SCAN+rVV10 run on CsRbNa2SeS (space group Amm2) (remark: doubtful: it includes the strain energy of another functional's geometry) finished: formation energy = -1.31 eV per atom